DFT results

| formula | space group | case | theory | remark | result |
|---|---|---|---|---|---|
| Cu₂WO₄(01-1) | P-1 | terminated by a half-occupied layer of Cu, with O beneath | DFT (r2SCAN) | - | direction-averaged surface stress (tensile positive) -1.3 N/m |
| wurtzite GaN | P6₃mc | complex of Cd at the Ga position and the F interstitial | hybrid DFT (HSE06) | Cd_Ga–F_i(+1) can rearrange into a lower defect; Cd_Ga–F_i can rearrange into a lower defect; F_i can rearrange into a lower defect | pair binding energy (positive = bound) for Fermi energy at the valence band edge 0.30 eV |
| monoclinic HfO2 | P21/c | Ba on Hf's site next to interstitial Li | hybrid DFT (HSE06) | the host may rearrange around Ba_Hf(0) | pair binding energy (positive = bound) for neutral defects 4.35 eV |
| YVO₄ | I4₁/amd | O self-interstitial, at the allowed chemical potentials that minimize its formation energy | r2SCAN with HSE06 band edges | - | energy of formation for net charge +2 with the electron chemical potential at the VBM 1.37 eV; energy of formation for net charge +1 with the electron chemical potential at the VBM 1.41 eV; energy of formation for net charge 0 with the electron chemical potential at the VBM 2.48 eV; energy of formation for net charge -1 with the electron chemical potential at the VBM 5.88 eV; energy of formation for net charge -2 with the electron chemical potential at the VBM 9.03 eV |
| Ag₂W₂O₇ | P-1 | Cr at the W position, Wyckoff site 2i, x = 0.23, y = 0.25, z = 0.72 | r2SCAN with HSE06 band edges | - | number of singly occupied orbitals in the 0 charge state 0.00; number of singly occupied orbitals in the -1 charge state 1; number of singly occupied orbitals in the -2 charge state 2 |
| Mn2As2O7 | C2/m | (010) surface, ending in Mn over 2 O | r2SCAN+U | - | occupied surface-state energy relative to the VBM 0.22 eV; direction-averaged surface stress (tensile positive) 0.9 N/m |
| Li₂O(110) | Fm-3m | Li₂O-terminated, with Li₂O beneath, from the bulk band edges | DFT (r2SCAN) | - | conduction band minimum below the vacuum level -0.59 eV |
| AgAuCl4 | C2/c | (112) surface, ending in Cl over Cl, from the bulk band edges | hybrid DFT (HSE06) | - | IP 7.72 eV |
| YCo3P2 | Pmmn | (001) surface, ending in Y over 2 Co | DFT (r2SCAN) | - | direction-averaged surface stress (tensile positive) -0.4 N/m |
| diamond cubic Si | Fd-3m | Pt on Si's site next to interstitial Na | DFT (r2SCAN) | - | charge-state transition level (2+/1+) referenced to the VBM -0.05 eV; charge-state transition level (1+/0) referenced to the VBM 0.36 eV; charge-state transition level (0/1−) referenced to the VBM 0.67 eV |
| cerussite (PbCO₃) | Pnma | Li at the Pb position | r2SCAN with HSE06 band edges | further charges may be stable | charge-state transition level (0/1−) referenced to the VBM 1.30 eV; charge-state transition level (0/1−) under the CBM 3.33 eV |
| Cd(H2PO3)2·H2O | P-1 | (010) surface, ending in H over O, from the bulk band edges | hybrid DFT (HSE06) | - | IP 8.62 eV |